First-principles data

[DFT-r2SCAN] IrRuLa4 in #15: unscreened Drude plasma frequency ħω_p = 3.01 eV, lowest of the three principal unscreened plasma energies = 1.89 eV, first (lowest) plasmon energy = 11.23 eV, fraction of incident sunlight absorbed by an opaque specimen = 45 %, fraction of daylight transmitted by a 10-nm-thick film = 30 %, hyperbolic spectral bandwidth Δ(ħω) = 0.00 eV
[DFT-r2SCAN] Pd3Ag2Au4 in C2/m: unscreened Drude plasma frequency ħω_p = 5.78 eV, lowest of the three principal unscreened plasma energies = 5.38 eV, −Re(ε)/Im(ε) at a wavelength of 633 nm = 0.44, fraction of incident sunlight absorbed by an opaque specimen = 35 %, fraction of daylight transmitted by a 10-nm-thick film = 31 %, hyperbolic spectral bandwidth Δ(ħω) = 0.00 eV